## FrK2Ag3P2 in #166
r2SCAN+SOC results
E_g (r2SCAN+SOC): 1.20 eV

## Ti4CuGaC2 in #187
DFT-r2SCAN results
minimum Ti–C interatomic distance: 2.10 Å
minimum Ti–Cu interatomic distance: 2.73 Å
minimum Ti–Ga interatomic distance: 2.81 Å

## Li2AgSn in #216
DFT-r2SCAN results
mean Li Bader volume: 3.8 Å³
mean Ag Bader volume: 27.9 Å³
mean Sn Bader volume: 34.5 Å³

## CaSb in #189
r2SCAN+rVV10 results
DOS(E_F): 0.19 per eV per atom

## Ba2Rh3PdSn4 in #115
DFT-r2SCAN results
K_0: 87 GPa

## SiTe2 in Ibam
r2SCAN+rVV10 results
b-axis electron effective mass: 0.33 m0
electron effective mass along [001]: 0.41 m0
electron effective mass along a: 0.45 m0

## MgRhAu2 in P4/mmm
DFT-r2SCAN results
mean Mg Bader volume: 5.3 Å³
mean Rh Bader volume: 18.3 Å³
mean Au Bader volume: 20.3 Å³

## TiRhPtCu in #47
DFT-r2SCAN results
interband ε_2 averaged over 800–2500 nm: 25

## BiAuSeS in #160
r2SCAN+SOC results
valence-band spin splitting: 39 meV
energy separation of the spin-split conduction bands: 0.00 meV
coefficient α of the linear-in-k spin splitting in the conduction band: 0.27 eV Å

## G-phase Ta6Fe16Si7
DFT-r2SCAN results
mean net atomic charge of Ta from Bader analysis: 1.03 e
mean net atomic charge of Fe from Bader analysis: -0.22 e
mean net atomic charge of Si from Bader analysis: -0.37 e

## Na3Hg2IrO6 in #12
DFT-r2SCAN results
enthalpy of formation: -1.1 eV/atom

## BaAu2Te2S6 in #2
r2SCAN+rVV10 results
mean Ba Bader volume: 28.2 Å³
mean Au Bader volume: 32.5 Å³
mean Te Bader volume: 23.2 Å³
mean S Bader volume: 30.0 Å³